Simulation summary

Q: What does RPBE give for W solute at the (10-12)[1-210] STGB in hcp Ru (with 1.46 solute atoms per square nanometre) (remark: the same calculation in r2SCAN missed its lab check)?
A: The minimum segregation energy over all sites, relative to the most stable bulk Ru site (negative if bound) is -0.17 eV.